At the PBEsol level, a neutral H(i) center in K2RuO2F4 [C2/m, No. 12] (supercell size: 36 atoms) shows a net spin magnetisation per cell of 1 μ_B and a maximum atom-resolved spin moment of 0.439 μ_B.
According to r2SCAN, a Cl(Se) center (site 1 of 2) in Li2BaSiSSe3 [Cm, No. 8] (sublattice concentration 1/12) has a net spin magnetisation per cell of 1 μ_B and a maximum atom-resolved spin moment of 0.272 μ_B.
At the MS-PBEl level, a Cr(Ge) center in CaB2GeO6 [R-3, No. 148] (sublattice concentration 1/4) shows a net spin magnetisation per cell of 2 μ_B and a maximum atom-resolved spin moment of 1.941 μ_B.
According to TASK, a Ge(Li) center (site 2 of 2) in hexagonal lithium peroxide (sublattice concentration 1/16) has a net spin magnetisation per cell of 3 μ_B and a maximum atom-resolved spin moment of 0.341 μ_B.
According to PBEsol+SOC, a Na(Al) center (site 1 of 2) in strontium dialuminate [C2/c, No. 15] (sublattice concentration 1/8) has a net spin magnetisation per cell of 2 μ_B, a maximum atom-resolved spin moment of 0.556 μ_B and a magnitude of the largest atomic orbital magnetic moment of 0.006 μ_B.
According to PBEsol, a Hf(V) center (site 1 of 2) in CaZrV2O8 [I-4m2, No. 119] (sublattice concentration 1/6) (remark: doubtful: the moment doesn't fit the electron count, so bands are partly filled on this k-mesh) has a net spin magnetisation per cell of 0.863 μ_B and a maximum atom-resolved spin moment of 0.098 μ_B.
At the OFR2 level, a W(Si) center (site 4 of 5) in 15R-silicon carbide (sublattice concentration 1/35) shows a net spin magnetisation per cell of 2 μ_B and a maximum atom-resolved spin moment of 1.248 μ_B.
According to mBEEF, a neutral Mn(i) center in ZnMn3O7 [R-3, No. 148] (supercell size: 44 atoms) (remark: not the ground state) has a net spin magnetisation per cell of 39 μ_B and a maximum atom-resolved spin moment of 4.412 μ_B.
At the B1WC level, a neutral H(i) center in rubidium oxide [R-3m, No. 166] (supercell size: 24 atoms) (remark: doubtful) shows a net spin magnetisation per cell of 0.500 μ_B and a maximum atom-resolved spin moment of 0.007 μ_B.
According to TASK, a neutral Rb(i) center in CsRbLi4Sb2 [Pmm2, No. 25] (supercell size: 32 atoms) (remark: doubtful: the run may have ended in a false, metastable or unconverged electronic or spin state) has a net spin magnetisation per cell of 0.978 μ_B and a maximum atom-resolved spin moment of 0.022 μ_B.
At the PBEsol+SOC level, a Nb(Y) center (site 1 of 2) in C-type yttrium oxide (sublattice concentration 1/16) shows a net spin magnetisation per cell of 1.995 μ_B, a maximum atom-resolved spin moment of 1.301 μ_B and a magnitude of the largest atomic orbital magnetic moment of 0.260 μ_B.
At the r2SCAN level, a Zr(Y) center in La2Y2Lu2O9 [P-3m1, No. 164] (sublattice concentration 1/6) shows a net spin magnetisation per cell of 1 μ_B and a maximum atom-resolved spin moment of 0.063 μ_B.
According to r2SCAN+D3(BJ), an Ag(Cd) center in cadmium indate [I41/amd, No. 141] (sublattice concentration 1/4) has a net spin magnetisation per cell of 1 μ_B and a maximum atom-resolved spin moment of 0.361 μ_B.
At the AK13 level, an As(S) center in Ag2MnGeS4 [I-4, No. 82] (sublattice concentration 1/16) (remark: doubtful) shows a net spin magnetisation per cell of 0.333 μ_B and a maximum atom-resolved spin moment of 4.439 μ_B.
At the r2SCAN level, Sn substituting for Bi in Cs2Rb2HgBi2 [R-3m] (1 in 8) shows a net spin magnetisation per cell of 1 μ_B and a maximum atom-resolved spin moment of 0.221 μ_B.
At the r2SCAN+D3(BJ)-ATM level, a Te(As) center (site 4 of 4) in BiAs2S4 [P1, No. 1] (sublattice concentration 1/8) shows a net spin magnetisation per cell of 1 μ_B and a maximum atom-resolved spin moment of 0.248 μ_B.